Simulation summary

Within HISS, an O vacancy near the interface of amorphous HfO2 on amorphous In3GaZn2O8 (2.8 Å into the amorphous In3GaZn2O8 from interface 2, at a site bonded to 3 In + 1 Zn) (remark: one site in one model; a metastable level in HSE06; the glass itself may hold the carrier; the same calculation in HSE06 missed its lab check) is found to have a +1/0 trap level above the valence band edge of amorphous In3GaZn2O8 of 2.71 eV.

An H atom (of a hydroxyl; nearest O at 0.974 and 2.10 Å; its O has In at 2.18 Å (which has 6 O), In at 2.35 Å (6 O), In at 2.36 Å (6 O)) at interstitial H (charge +1; as a hydroxyl; nearest metals In at 2.7 Å, In at 2.8 Å, In at 2.9 Å, In at 2.9 Å and In at 3.0 Å) in non-crystalline In–Ga–Zn oxide with [In]:[Ga]:[Zn] = 2:3:1 was studied in DFT-r2SCAN (remark: such values missed their lab check, which had only other elements; a learned potential made the glass), where its ²H quadrupole coupling constant C_Q equals 0.273 MHz and its quadrupolar asymmetry parameter ηQ equals 0.07.

A Si atom (in C3H9Si; bonded to 3 C, and to O of the surface) of reacted SiMe3Cl (split into C3H9Si (on O) and Cl (on Zn)) on hydroxylated wurtzite ZnO(0001), with 5.6 bridging OH per nm² (coverage 0.92 per nm²) was studied in r²SCAN ΔSCF on r²SCAN+rVV10 geometries (remark: its lab check passed, but had no case like this; the slab has an unscreened polarization field; the slab's own field lowers the top's lines by roughly 0.2 eV against the substrate's; other products may be lower), where its Si 2p3/2 XPS binding energy referred to the vacuum level of the surface before adsorption and calibrated to a single measured peak equals 103.54 eV.

Within r²SCAN+rVV10, the reaction [C4H12NSi]* + Mo(NtBu)2(NMe2)2 → NMe2* + [C4H12NSi]Mo(NtBu)2(NMe2)* (Mo(NtBu)2(NMe2)2 = bis(tert-butylimido)bis(dimethylamido)molybdenum) at a full inhibitor layer of bis(dimethylamino)dimethylsilane (bound by SiMe2(NMe2)2 → SiC4H12N* + C2H6N*; 1.3 per nm²) on clean W(110) surface (in-plane cell area 1.48 nm²) (remark: not checked against measurements; a higher saddle may lie on the way) is found to have a ΔE‡ relative to the separated reactants of 2.70 eV and a surface reaction barrier starting from the adsorbed state of 3.48 eV.

TiN (Fm-3m) (in shear on (001) along [110], other stresses relaxed) was studied in DFT-r2SCAN, where its stored elastic energy under 21% shear deformation equals 225.8 meV/atom, its stored elastic energy under 24.5% shear deformation equals 299.2 meV/atom, its stored elastic energy under 28% shear deformation equals 375.7 meV/atom and its stored elastic energy under 31.5% shear deformation equals 450.7 meV/atom.

the gas-phase dissociation NH2I⁻ (in loosely held pieces) → NHI⁻ (as loosely held pieces) + H was studied in ωB97M-V//ωB97X-D3(BJ) (remark: not checked against measurements; a ground state's spin is unsure), where its ΔE of dissociation at 0 K equals 3.92 eV.

Within r²SCAN molecular dynamics, the recoil ejection of H from the surface of Si(111), with one CH3 on each top Si atom (individual trajectory of hydrogen recoiling perpendicularly outward from the very top of the slab, initial kinetic energy 5.272 eV, 1 H–C bond to the surface, 0 K, 1.15 nm² cell) is found to have a ΔPE at 1.75 fs of 0.97 eV, a ΔPE at 3.84 fs of 2.71 eV, a ΔPE at 6.77 fs of 4.00 eV, a ΔPE at 13.08 fs of 4.73 eV and a ΔPE at 27.53 fs of 4.53 eV.

Within optB88-vdW//rev-vdW-DF2, the reaction Mo(N(CH3)2)4(g) + 4 SiH3Cl(g) → MoSi2(s) + 4 CH3NCH2(g) + 2 SiCl2(g) + 8 H2(g) (remark: this method missed its lab check, putting depositions too far uphill) is found to have a ΔE_elec of reaction of 4.63 eV, a reaction free energy at 200 °C with each gas at 1 bar of -1.94 eV, a reaction free energy at 300 °C with each gas at 1 bar of -3.11 eV and a reaction free energy at 400 °C with each gas at 1 bar of -4.29 eV.